First-principles data

Experiment gives unstrained ZnS (4H, P63mc) a = 3.82, c = 12.48 Å. Experiment gives unstrained ZnS (phase not stated) a density of 4.05 g/cm³. r²SCAN gives 4H-zinc(II) sulfide (P63mc, No. 186) (uniaxially strained by -0.8% along [0001]) a unit-cell parameter a of 3.815 Å, a unit-cell edge length c of 12.36 Å, a volumetric mass density of 4.154 g/cm³, a mean nearest-neighbour distance of 2.327 Å, a distance from zinc to the closest atom in its first coordination shell of 2.325 Å and a longest Zn bond length in the first coordination shell of 2.332 Å. Measurements on unstrained YVO4 (I41/amd) find a band gap of 3.8 eV. r²SCAN+D3(BJ) predicts that YVO4 (I41/amd) (+1.5% shear strain between [001] and [100]) has a calculated minimum direct band gap of 3.347 eV. HSE predicts that the Cu-Zn-Ga compound Cu3ZnGa2 (P4/mmm, No. 123) (using the Ir3ZnGa2 cell parameters) has an electronic density of states near the Fermi level (within about 0.2 eV) of 0.188 states/eV per atom. As measured, ZnMoO4 (wolframite, P2/c) has a band gap of 3.22 eV. optB86b-vdW gives ZnMoO4 (I41/a) a calculated minimum direct band gap of 1.786 eV. r²SCAN+SOC gives the V-Mo-Ir-Rh compound VMoIrRh (Pmmm, No. 47) a formation energy per atom of -0.4 eV/atom. GGA-PBEsol gives the Pt-Au compound PtAu2 (Cmcm, No. 63) a volume per atom of 16 Å³/atom. PBEsol+DMFT predicts that Ni2PtAg3Bi6 (R-3) has a calculated VBM–CBM gap of 0.0 eV. SevenNet-l3i5 (machine-learned potential) predicts that RbMgCsF4 (I4mm) has a C44 of 12.65 GPa, a Poisson's ratio νH in the Hill approximation of 0.258, a polycrystalline longitudinal sound velocity of 3.582 km s⁻¹, an aggregate shear-wave velocity VS of 2.045 km s⁻¹ and a Debye temperature ΘD from the average sound velocity of 256.2 K. r²SCAN gives CoBiS (cobalt bismuth sulfide) (Pmn21, No. 31) an electronic density of states near the Fermi level (within about 0.2 eV) of 0.283 states/eV per atom. r²SCAN+rVV10+SOC gives Ti3B4 (titanium boride) (Immm, No. 71) a volume per atom of 10 Å³/atom. GGA-PBEsol gives Ru2Ti2CN (Pm, No. 6) (remark: doubtful: it relaxed to a cell whose proportions differ from the given one's by over 8%) a lowest zone-center optical phonon frequency (negative if imaginary) of 151.6 1/cm, a total EPC strength λ of 0.734 and an electron MFP at 300 K of 1.499 nm. r²SCAN+D4 gives KSr2O6I (R-3) (remark: without LO-TO splitting) a top zone-centre optical mode of 719 1/cm.